Computed values

* Ag2CdSnTe4 [#121]: r2SCAN+rVV10 heat of formation -0.23 eV per atom
* AcP [#194]: r2SCAN+rVV10 volumetric mass density 5.73 g/cc, decomposition energy ΔEd (compound minus competing phases) 261 meV/atom, crystal binding energy relative to isolated atoms 5.18 eV per atom
* Mg2TeSe [R3m]: diffusion Monte Carlo on cohesion (with LDA's fixed nodes) diffusion Monte Carlo cohesive energy 3.31 eV per atom
* Ba2ZnWO6 [#225]: r2SCAN volumetric mass density 7.67 g/cc, decomposition energy ΔEd (compound minus competing phases) -17 meV/atom, crystal binding energy relative to isolated atoms 5.76 eV per atom
* (111) KSbO3-type Bi3Ru3O11 surface: r2SCAN surface formation energy 1.07 J m⁻²
* Cs2As3 [#69]: evGW0 from r2SCAN smallest direct gap from eigenvalue self-consistent GW0 1.73 eV
* Mn5Ge [#65], double counting: fixed, bands: r2scan, kelvin: 600: r2SCAN+DMFT at 600 K with a fixed double counting magnetic-ion character at the poorer band edge in DMFT, set to 0 if gapless or if a wide band determines the gap 0.00 %
* ScAu2 [#139]: r2SCAN volumetric mass density 13.27 g/cc, decomposition energy ΔEd (compound minus competing phases) -94 meV/atom, crystal binding energy relative to isolated atoms 4.50 eV per atom, N(EF) 0.34 per eV per atom
* antiperovskite Cr3GaN [Pm-3m]: PBEsol net spin moment 0.00 μB per atom
* columbite-(Mn) (MnNb2O6): r2SCAN modulus of elasticity in shear 66 GPa, elastic modulus (E) 171 GPa
* MnCo [P4/mmm]: r2SCAN (remark: the magnetic order is undecided) maximum local magnetic moment 3.66 μ_B, Js 0.46 T, absolute spin polarisation at the Fermi level 87 %
* Fe2Pt [#139], u: 6.6, double counting: fixed, bands: r2scan, kelvin: 600: r2SCAN+DMFT at 600 K with U = 6.6 eV and a fixed double counting magnetic-ion character at the poorer band edge in DMFT, set to 0 if gapless or if a wide band determines the gap 0.00 %
* chalcopyrite CdSnP2 [I-42d], light: sun, lifetime: 1, gap: G0W0, bands: semilocal: a photovoltaic cell's simulation (drift-diffusion, with G0W0's gap and AMSET on r2SCAN's bands) photovoltaic efficiency η in sunlight 15.7 %, open-circuit photovoltage under sunlight 0.58 V, short-circuit photocurrent normalised to incident solar power 368 mA/W, FF under sunlight 74 %
* (102) Pt6Si5 surface [#11]: r2SCAN work function φ 4.95 eV
* CdCrO(AsO4) [C2/c]: r2SCAN+U net spin moment 0.00 μB per atom
* (001) Fe2Ir surface [#63]: r2SCAN surface formation energy 2.47 J m⁻²
* MnGa [#166]: r2SCAN bulk modulus B0 82 GPa
* V3Si2O8 [#64], transition: Néel: HSE06 fit to orders θCW (HSE06, fit to magnetic configurations) -721 K
* O3-NaTiO2 [R-3m], (0001) surface: r2SCAN surface formation energy 0.90 J m⁻²
* BiSe2 [C2/m]: rev-vdW-DF2 computed energy gap 0.59 eV
* RbIn4 [I4/mmm], (114) surface: r2SCAN work function φ 3.33 eV
* Fe6AlGe [#123], double counting: fixed, bands: pbesol, kelvin: 600: PBEsol+DMFT at 600 K with a fixed double counting magnetic-ion character at the poorer band edge in DMFT, set to 0 if gapless or if a wide band determines the gap 0.00 %
* orthorhombic SiSe2 [#72]: derived from AFQMC on cohesion (with the RPA's size correction) electron correlation contribution to the cohesive energy 1.71 eV per atom
* Cs3SbS3 [#198]: HSE06 computed smallest direct band-gap energy Eg,dir 3.60 eV
* In4GeSb2Te [I-42m]: PBEsol modulus of elasticity in shear 20 GPa, elastic modulus (E) 51 GPa
* (11-22) Ti10Sn3Sb3 surface [#189]: PBEsol surface formation energy 1.51 J m⁻²
* (111) inverse perovskite Ti3InN surface: r2SCAN surface formation energy 1.87 J m⁻²
* (001) TiAl2Si surface [#139]: r2SCAN surface formation energy 1.61 J m⁻²
* olivine-type Ca2SnS4: r2SCAN+rVV10 heat of formation -1.62 eV per atom
* ordered Ba0.75Sr0.25O [#38]: r2SCAN net spin moment 0.00 μB per atom
* Ca3Al2N4 [#15]: HSE06 computed energy gap 3.75 eV
* Na4CdP2 [#166]: the RPA on a reaction (on r2SCAN's orbitals, with some energies from r2SCAN) (remark: with the correction of another form of a product) −ΔE_RPA for O2 uptake 8.71 eV per molecule